[r2SCAN meta-GGA] CrNi6Sn (P-6m2): G-modulus = 75 GPa, E-modulus = 197 GPa
[r2SCAN+U] bismuth iron gallium oxide (Bi2FeGaO6) (P1, triclinic): incompressibility = 82 GPa
[r2SCAN meta-GGA] calcium palladium germanide (Ca2Pd3Ge) (R-3m, rhombohedral): formation energy per atom = -0.81 eV/atom
[r2SCAN+rVV10] Cs4SeBr2 (I4_1/amd, tetragonal): formation energy per atom = -1.68 eV/atom
[r2SCAN meta-GGA] Sc2PdGe (P21/m), (001) surface: surface energy = 1.38 J m-2
[HSE06, as a correction to r2SCAN+rVV10] digallium tritelluride(010) surface (Cc, monoclinic): HSE06-calculated ionization energy (IE) = 5.06 eV, electron affinity χ calculated with HSE06 = 3.76 eV
[r2SCAN meta-GGA] trirutile WNbLiO6: incompressibility = 117 GPa
[r2SCAN+rVV10] rhombohedral CuLaO3: formation energy per atom = -2.34 eV/atom
[HSE06 hybrid DFT] ordered In0.5Al0.5P (I-42d, tetragonal): computed E_g = 2.35 eV [measured: In0.5Al0.5P (alloy, F-43m): smallest direct gap = 2.61 eV (film, 6e+17 carriers per cm³, p-type cladding layer in laser structure, photoreflectance)]
[HSE06 with spin-orbit coupling where it matters, at 300 K] ZnAg2SiSe4 (I-4, tetragonal): m*_DOS,h (HSE06) = 1.58 m_e
[r2SCAN+rVV10] intermetallic SrBi2 (P2_1/m, monoclinic): incompressibility = 33 GPa
[r2SCAN+D4] orthorhombic GeS (Pnma): elongation of the equilibrium crystal shape = 1.21, flatness of the Wulff construction = 1.46, area fraction of the dominant facet family in the Wulff shape = 32 %, area-weighted mean surface energy from the Wulff construction = 0.32 J m-2, ΔE_f (5 nm particle) = -0.227 eV/atom, sphericity (Wulff construction) = 0.88